DFT results

| formula | case | method | remark | result |
|---|---|---|---|---|
| HfO₂ (amorphous, 6.7 surface OH per nm²) | S atom (bonded to H and C, and to Hf of the surface) of intact adsorbed BuSH, coverage 0.84 per nm² | r²SCAN ΔSCF on r²SCAN+rVV10 geometries | its lab check passed, but had no case like this; one small patch, and a learned potential made the glass | S 2p3/2 XPS peak position on a binding-energy scale zeroed at the adsorbate-free surface's vacuum level and calibrated with one measured line 168.19 eV |
| silanol-terminated SiO₂ (α-cristobalite, (101) face) with 4.9 single ≡Si–OH sites per nm² | S atom (in Cl3HMoS; bonded to H and Mo) of the adsorbed product of the step O-MoCl4* + H2S → O-MoCl3(SH)* + HCl (earlier: MoCl5 binds at O-H and loses Cl as HCl), coverage 0.61 per nm² | r²SCAN ΔSCF on r²SCAN+rVV10 geometries | its lab check passed, but had no case like this; the product may have lower forms | S 2p3/2 XPS peak position on a binding-energy scale zeroed at the adsorbate-free surface's vacuum level and calibrated with one measured line 169.02 eV |
| clean (110) surface of RuAl | S atom (bonded to H and C, and to 2 Ru of the surface) of intact adsorbed EtSH, coverage 1.00 per nm² | RPBE ΔSCF on r²SCAN+rVV10 geometries | its lab check passed, but had no case like this; at best metastable, as a reacted form is lower | S 2p3/2 binding energy (referenced to the Fermi level, calibrated to one measured line) 164.09 eV |
| pristine ruthenium (0001) substrate | S atom (in F3S; bonded to 3 F, and to 2 Ru of the surface) of reacted SF4 (split into F3S (on Ru) and F (on Ru)), coverage 0.99 per nm² | r²SCAN ΔSCF on r²SCAN+rVV10 geometries | its lab check passed, but had no case like this; other products may be lower | S 2p3/2 binding energy (referenced to the Fermi level, calibrated to one measured line) 166.02 eV |
| 0.25 ML O(fcc)/Ir(111)-(2×2) | S atom (bonded to H and C, and to Ir of the surface) of intact adsorbed MeSH, coverage 0.98 per nm² | RPBE ΔSCF on r²SCAN+rVV10 geometries | its lab check passed, but had no case like this | S 2p3/2 binding energy (referenced to the Fermi level, calibrated to one measured line) 163.65 eV |
| bare Si(100) p(2×2) surface with tilted dimers | S atom (bonded to 2 C) of intact adsorbed thiophene, coverage 0.85 per nm² | r²SCAN ΔSCF on r²SCAN+rVV10 geometries | its lab check passed, but had no case like this | S 2p3/2 XPS peak position on a binding-energy scale zeroed at the adsorbate-free surface's vacuum level and calibrated with one measured line 167.41 eV |
| clean (110) surface of NiAl | S atom (bonded to H and C, and to Ni of the surface) of intact adsorbed BuSH, coverage 1.08 per nm² | PBEsol ΔSCF on r²SCAN+rVV10 geometries | its lab check passed, but had no case like this | S 2p3/2 binding energy (referenced to the Fermi level, calibrated to one measured line) 163.62 eV |
| hydroxylated monoclinic ZrO2(-111), with 4.5 bridging OH per nm² | S atom (in C6H13S; bonded to C, and to Zr of the surface; accepting an H bond from O) of reacted HexSH (split into C6H13S (on Zr) and H (on O)), coverage 0.75 per nm² | HSE06 ΔSCF on r²SCAN+rVV10 geometries | its lab check passed, but had no case like this; other products may be lower | S 2p3/2 XPS peak position on a binding-energy scale zeroed at the adsorbate-free surface's vacuum level and calibrated with one measured line 165.88 eV |
| bare CoSi₂(111) slab whose topmost trilayer is Si–Co–Si | S atom (bonded to H and C, and to Co of the surface) of intact adsorbed BuSH, coverage 0.91 per nm² | r²SCAN ΔSCF on r²SCAN+rVV10 geometries | its lab check passed, but had no case like this | S 2p3/2 binding energy (referenced to the Fermi level, calibrated to one measured line) 163.51 eV |
| pristine molybdenum (110) substrate | S atom (bonded to 2 H, and to 2 Mo of the surface) of intact adsorbed H2S, coverage 0.89 per nm² | r²SCAN ΔSCF on r²SCAN+rVV10 geometries | at best metastable, as a reacted form is lower | S 2p3/2 binding energy (referenced to the Fermi level, calibrated to one measured line) 164.24 eV |
| zinc-blende ZnS(110), with one H2S for each top Zn, a third of them split into SH and H | surface S atom (bonded to 3 Zn; accepting an H bond from S; 1.9 Å below the surface's top heavy atom; one of 4 alike) | PBEsol ΔSCF on r²SCAN+rVV10 geometries | its lab check passed, but had no case like this; the surface is metastable, as it has a lower form | S 2p3/2 XPS binding energy on the vacuum scale with single-line experimental calibration 166.24 eV; S 2p3/2 binding energy shift relative to the substrate peak -0.24 eV |
| bare a-Al₂O₃ | S atom (in SH; bonded to H, and to Al of the surface) of reacted H2S (split into SH (on Al) and H (on O)), coverage 0.90 per nm² | PBEsol ΔSCF on r²SCAN+rVV10 geometries | its lab check passed, but had no case like this; one small patch, and a learned potential made the glass; other products may be lower | S 2p3/2 XPS peak position on a binding-energy scale zeroed at the adsorbate-free surface's vacuum level and calibrated with one measured line 167.70 eV |
| pristine tungsten (110) substrate | S atom (in C6H5S; bonded to C, and to 3 W of the surface) of reacted PhSH (split into C6H5S (on W) and H (on W)), coverage 0.88 per nm² | PBEsol ΔSCF on r²SCAN+rVV10 geometries | its lab check passed, but had no case like this; other products may be lower | S 2p3/2 binding energy (referenced to the Fermi level, calibrated to one measured line) 163.12 eV |
| pristine cobalt (0001) substrate | S atom (bonded to H and C, and to 2 Co of the surface) of intact adsorbed EtSH, coverage 1.19 per nm² | PBEsol ΔSCF on r²SCAN+rVV10 geometries | its lab check passed, but had no case like this; at best metastable, as a reacted form is lower | S 2p3/2 binding energy (referenced to the Fermi level, calibrated to one measured line) 163.81 eV |